* zinc-blende InP (F-43m), Ge on P's site, charge 0, spin 1/2, about C1 symmetry, nucleus: P with 4 In at 2.56 to 2.59 Å, 4.11 Å from the atom with the most spin: DD-PBE0 on HSE06 geometries (remark: sensitive to the k-mesh; the isotropic part lacks core polarization) ³¹P Fermi contact hyperfine constant 32.7 MHz, dipolar ³¹P hyperfine coupling T (A∥ = A_iso + 2T) 25.3 MHz
* Co (cobalt) (Fm-3m), In solute atom at the (111) surface, substitutional In in the Co edge row of a close-packed step (type B, triangular microfacet), In–In spacing 7.3 Å along the step, unreconstructed vicinal (332) with 11.3 Å terraces: GGA-PBEsol height relative to the unrelaxed step edge 0.38 Å, lateral distance from the unrelaxed step edge (positive towards the lower terrace) 0.24 Å, minimum In-Co distance 2.58 Å
* the gas-phase insertion RhH(CO)4 + SiHCl → Rh(SiH2Cl)(CO)4: CCSD(T)//ωB97X-D3(BJ) (remark: the same calculation in ωB97M-V missed its lab check on transition metals' reaction enthalpies) heat of reaction ΔH at 298 K -238.6 kJ mol⁻¹
* 2H-MoTe2 (P63/mmc), Ir on Mo's site, with the pure elements as reservoirs: rev-vdW-DF2 with HSE06 band edges (remark: not checked against measurements) formation energy ΔEf with the Fermi level at the center of the bandgap 1.72 eV, most stable charge state with the Fermi level at midgap 0.00 e
* β-Si₃N₄(0001) with 6.0 × 10¹⁴ F/cm² and 6.0 × 10¹⁴ NH/cm², etch step (*N)2(*NH)SiF + HCl(g) → (*N)(*NH)SiClF + *NH (HCl breaking the Si-N back bond (to *N)), in-plane cell area of 1.50 nm²: RPBE//r2SCAN+rVV10 (remark: not checked against measurements) reactant adsorption energy (negative if bound) 0.09 eV, reaction energy ΔEr (product relative to isolated reactants) 2.13 eV, reaction energy E_rxn of product formation at the best site located, referenced to infinitely separated reactants 0.96 eV
* polar orthorhombic (Pca21) HfO2 with Y on 6.25% of the cation sites, Gd on 6.25% of the cation sites and compensating vacancies on 3.12% of the O sites, stress-free, one quasi-random Hf28Y2Gd2O62 cell, lowest unconstrained path found for polarization reversal in 32 formula units: HSE06 on r2SCAN+rVV10 geometries (remark: 4f levels left out) calculated band gap (at the transition state) 5.61 eV
* tetragonal STO, technetium atom occupying a titanium lattice site, charge 0, spin 3/2, about C1 symmetry, nucleus: O with 1 Ti at 1.92 Å, 1 Tc at 1.99 Å and 3 Sr at 2.71 to 2.78 Å, 1.99 Å from the atom with the most spin, mean of 2 alike: HSE (remark: some of the distortion may be the host's own) isotropic hyperfine parameter a for ¹⁷O 0.51 MHz, axial component of the ¹⁷O hyperfine tensor, (A∥ − A_iso)/2 2.10 MHz, ¹⁷O CQ -2.70 MHz, quadrupolar asymmetry parameter ηQ 0.02, Voronoi atomic spin population ρ 0.086 electrons, atomic p spin population ρp (PAW sphere) 0.041 electrons
* Mg on the Ru site at the Σ3 (111)[1-10] symmetric tilt grain boundary of CsCl-type RuAl, solute coverage of 1.62 nm⁻²: LAK + Landauer transport (remark: the same calculation in r2SCAN missed its lab check on pure metals' clean boundaries; may not be converged) additional specific resistance due to the solute 0.17 fΩ m², area-specific resistance 1.70 fΩ m², mean electron reflection probability 70.1 %, conductance per area from the Landauer formula 0.4135 ×10¹⁵ S/m²
* amorphous indium gallium zinc oxide with an atomic ratio of In:Ga:Zn = 3:1:2, O atom (bonded to 2 In and 2 Zn; 3.47 Å from the defect) at an O vacancy with one H 2.1 Å away (charge -1; as H on metal; the missing O was bonded to 3 In; the metals nearest to the vacant site are In at 1.8 Å, In at 2.1 Å, In at 2.5 Å, In at 3.7 Å and In at 3.7 Å): HSE06 on r2SCAN geometries (remark: such values missed their lab check; a learned potential made the glass; the structure isn't a minimum in HSE06; it may ionize in a larger cell; metals trap two of the electrons, and in HSE06 such forms are almost never as stable as charge +1) ¹⁷O quadrupole coupling constant (C_Q) -1.73 MHz
* TiB₂ (titanium diboride) (P6/mmm), iridium atom occupying a boron lattice site, rich limits from the elemental reference phases or the onset of spontaneous vacancy formation, neglecting secondary compound phases: optB86b-vdW on r2SCAN geometries (remark: not checked against measurements; may not be converged with the cell's size) dissolution energy of Ir from bulk Ir (Ti-rich) 4.72 eV, dissolution energy of Ir from bulk Ir (B-rich) 6.36 eV
* amorphous In-Zn mixed oxide with a molar In-to-Zn ratio of 5:1, O atom (neighbours Zn at 2.03 Å (which has 4 O), In at 2.12 Å (5 O), In at 2.20 Å (6 O), In at 2.38 Å (5 O); 3.1 Å from the defect) at an O vacancy holding one H (charge +1; as H on metal; the missing O was bonded to 3 In; nearest metals In at 1.9 Å, In at 2.0 Å, In at 2.1 Å, In at 3.6 Å and In at 3.7 Å): HSE06 ΔSCF on r2SCAN geometries (remark: not checked against measurements; a learned potential made the glass; without the cell's charged background, about 0.2 eV higher per unit of positive charge) EB(O 1s) − ⟨EB(O 1s, defect-free film)⟩ 0.19 eV
* aqueous conversion of [TeO(C2HO4)2(OH)3]⁻ (octahedral, singlet, ligand bound by 2 carboxyl O, protonated at carboxyl O ×2) to [Te(C2O4)2(OH)3]⁻ (octahedral, singlet, ligand bound by 3 carboxyl O), balanced by liquid water; ligand, in any protonation state: oxalate: ωB97M-V/SMD//B3LYP-D4 with no outer waters (remark: not checked against measurements) standard Gibbs free energy change at 25 °C 2.3 kJ mol⁻¹
* ordered Hf₀.₅Zr₀.₅O₂ (P-1), cadmium atom occupying a zirconium lattice site, alloy with ordered site occupancies: r²SCAN (remark: this charge state isn't settled) Q_Bader(Cd), q = +1 1.38 e
* atomic Si adsorbed on Si-terminated NbSi2(10-12) precovered with 13.7 Si per nm², 1.53 nm² cell: optB88-vdW//rev-vdW-DF2 (remark: the same calculation in rev-vdW-DF2 missed its lab check on clean surfaces; the surface itself rearranges; the layer has a lower arrangement that the search missed) formation energy ΔEf with respect to gaseous SiH₄ and H₂ -0.13 eV, adsorption energy relative to that on the clean surface (positive = destabilized) 0.12 eV
* polar Pca2_1 ZrO₂(111) slab between the (0001) faces of two ruthenium electrodes shorted together, 6 cation planes thick, hcp Ru strained to fit the film, abrupt single-domain model, polarization counted from cubic fluorite, with 1/2 F added for each outermost cation at its top interface, polarized away from the top interface: PBEsol on r2SCAN+rVV10 geometries (remark: the same calculation in HSE06 missed its lab check) electron injection barrier at the electrode from which the polarization points away 1.45 eV, electron SBH at the interface on the head side of the polarization vector 1.63 eV, φBp at the interface where P points from the electrode into the film 2.40 eV, p-type Schottky barrier with polarisation pointing towards the interface 2.23 eV
* chlorine atom adsorbed on the (111) surface of molybdenum, 1.9 Cl atoms per nm², energetically preferred site: rev-vdW-DF2 Δz of Cl from the topmost clean-surface atoms (positive outward) 1.64 Å, Cl–Mo NN distance 2.49 Å, net charge on chlorine (Bader partitioning) -0.64 e
* loss of one H atom from adsorbed CH₃CH(CH₃)OH to the Ru(0001) surface, leaving CH₃CH(CH₂)OH* and H*, at a CH₃ precoverage of 5.9 per nm², A = 1.02 nm²: r2SCAN+rVV10//rev-vdW-DF2 (remark: the same calculation in rev-vdW-DF2 missed its lab check on clean surfaces' barriers; any barrier to entering the layer is left out) transition-state energy relative to the gas-phase reactant 0.20 eV
* all-amorphous HfO₂-on-InGaZn₄O₇ stack, O atom (bonded to 1 H at 1.02 Å, 1 Ga at 1.84 Å and 1 Hf at 2.15 Å; bonded to the added H; at the interface) at an O vacancy with added 2 H (charge +4; 1.8 Å into the amorphous HfO2 from the interface) in a stack: HSE06 ΔSCF (remark: atoms' shifts narrowly missed their lab check; one small model of the interface; includes a wider rearrangement of the stack; the passivant doesn't stay bonded at the defect) core-level O 1s binding-energy shift (relative to the mean line inside the atom's own layer without the defect) 2.53 eV
* CH₂C(CH₂)NC(a) → CH₂CCH₂(a) + CN(a), NiSi(111), Ni/Si termination: harmonic transition-state theory on optB88-vdW//rev-vdW-DF2 (remark: the same calculation in rev-vdW-DF2 missed its lab check on barriers) 300 °C reverse rate constant per site at unit coverages, log10(k/s⁻¹) 2.8
* reaction Ti(N(CH3)2)3(NH3)(Cp)* → Ti(N(CH3)2)3(Cp)* + NH3* on N/Ti-terminated TiN(100): harmonic transition-state theory on optB88-vdW//rev-vdW-DF2 (remark: the same calculation in rev-vdW-DF2 missed its lab check on barriers; only an estimate, as no saddle converged) 300 °C reverse rate constant per site at unit coverages, log10(k/s⁻¹) 7.9
* antimonselite (antimony triselenide), scandium atom occupying an antimony lattice site, at the 4c position, 5 × Se at ⟨d⟩ = 2.84 Å, Δμ = 0 for every species exchanged, relative to its elemental phase: r2SCAN+rVV10 with HSE06 band edges (remark: not checked against measurements) formation energy ΔEf with the Fermi level at the center of the bandgap -3.60 eV, most stable charge state with the Fermi level at midgap 0.00 e
* ZrAl3 (I4/mmm), D023 structure, in tension along [001], other stresses relaxed: r²SCAN min. phonon freq. (10% tensile strain, small-supercell q-points, excl. Γ acoustic modes, imaginary if < 0) 2.15 THz, min. phonon freq. (12.5% tensile strain, small-supercell q-points, excl. Γ acoustic modes, imaginary if < 0) 1.53 THz
* zinc-blende AlAs (F-43m), Si on Al's site, charge +1, Td symmetry: r²SCAN average Si–As bond length (4 bonds of the defect Si, 64-site supercell, single k-point) 2.397 Å, total spin moment m_spin 0 Bohr magnetons
* interstitial O near the interface of amorphous HfO2 on monolayer MoS2, 0.1 Å into the monolayer MoS2 from interface 2, bonded to 3 Hf at charge +2, bonded to 3 Hf at charge -2: HISS (remark: one site in one model; includes a wider rearrangement of the stack; the defect moves or rebonds away from this site; its depth differs with its charge; the same calculation in HSE06 missed its lab check) E(0/-2) − Ev, 1L-MoS₂ 2.09 eV
* chlorinated monoclinic HfO2(-111), with 9.2 Cl per nm², reaction Hf* + 4 Cl* + 3 NH3(g) → Hf vacancy + HfCl(NH2)3(g) + 3 HCl(g) at a top Hf atom (originally bonded to 4 O and 3 Cl), 1.31 nm² cell: rev-vdW-DF2//r2SCAN+rVV10 (remark: r2SCAN+rVV10 missed its lab check on which materials etch; includes the strain of a crowded layer; may include a rearrangement of the surface) overall reaction energy per atom removed 3.61 eV
* GaAs (gallium arsenide), defect pair of a gallium vacancy and a tin atom occupying a gallium lattice site, charge 0, spin 1, about Cs symmetry, nucleus: As with 4 Ga at 2.45 to 2.48 Å, 4.1 Å from the atom with the most spin, mean of 2 alike: HSE (remark: probably depends on the cell's size; the isotropic part lacks core polarization; in a test radical the isotropic part was over 25% off the all-electron value) ⁷⁵As principal hyperfine coupling constant of smallest magnitude -1.76 MHz, ⁷⁵As A-tensor principal value (second largest in magnitude) -2.21 MHz, ⁷⁵As hyperfine principal component Azz (largest in magnitude) 26.3 MHz
* θ-aluminum oxide (C2/m), defect pair of a hydrogen interstitial and a hafnium atom occupying an aluminum lattice site, charge +1, spin 1/2, on the Al site with 6 O at a mean 1.93 Å, about Cs symmetry, nucleus: O with 2 Al at 1.77 to 1.82 Å and 1 Hf at 2.02 Å, 2.4 Å from the atom with the most spin, mean of 2 alike: r2SCAN on HSE06 geometries (remark: this charge is never the stable one; in a test radical the isotropic part was over 25% off the all-electron value) isotropic hyperfine parameter a for ¹⁷O -47.8 MHz, axial component of the ¹⁷O hyperfine tensor, (A∥ − A_iso)/2 -10.2 MHz
* free-standing monolayer h-BN with a Stone-Wales defect, in a periodic sheet of 72 atoms: HSE06-D3(BJ) on r2SCAN+rVV10 geometries calculated gap between the filled and empty levels at Γ 4.72 eV
* amorphous In-Ga mixed oxide with a molar In-to-Ga ratio of 3:1, O atom (neighbours In at 2.06 Å (which has 5 O), In at 2.09 Å (6 O), In at 2.11 Å (5 O)), sample 6, generated by quenching, no defect introduced, smeared by 1 eV, energy axis anchored to the peak position measured for ZnO: r2SCAN with a full core hole (remark: not checked against measurements; a learned potential made the glass) absolute height of the 1st of 2 peaks in the oxygen K-edge absorption spectrum 1.13 Mb, O K-edge XANES peak height (absolute cross section, 2nd of 2 peaks) 0.80 Mb
* aqueous-phase reaction of HF plus H₃O⁺ with the hafnium silicate model cluster HfF₃–OSi(OH)₃ that breaks the Hf–O bond, 3 further explicit waters, etchant at 1 mol/L, its parts already together, a second alternative to the lowest path found, a path on which the metal first binds the new group: PBE0-D3(BJ)/SMD//B3LYP-D4 (remark: this method missed its lab check; the metal has fewer neighbors than in many solids, so may react far more easily than its film; the metal may hold too few waters; ωB97M-V's barriers on metals are below measured ones; forms with a further bridge, which can be much lower, were left out) largest free energy barrier at 25 °C measured from the reactants or any preceding minimum 45.7 kJ mol⁻¹
* Al(N(CH₃)₂)2(Cp)(a) → Al(N(CH₃)₂)(Cp)(a) + N(CH₃)₂(a) on aluminum-terminated Ni₂Al₃(10-11): optB88-vdW//rev-vdW-DF2 (remark: this method puts whole depositions too far uphill; an adsorbate's ring lies on the surface, and has nearly left its metal) energy of reaction with all species adsorbed separately -0.18 eV
* amorphous In-Zn mixed oxide with a molar In-to-Zn ratio of 2:1, In atom (bonded to 4 O; to 5 O without the defect; 2.24 Å from the defect) at an O vacancy (charge 0; the missing O was bonded to 3 In and 1 Zn; nearest metals In at 1.2 Å, In at 2.2 Å, In at 2.4 Å, Zn at 2.6 Å and In at 3.6 Å): LAK on r2SCAN geometries (remark: such values missed their lab check, which had only other elements; a learned potential made the glass; it may ionize in a larger cell) C_Q(¹¹⁵In) -183 MHz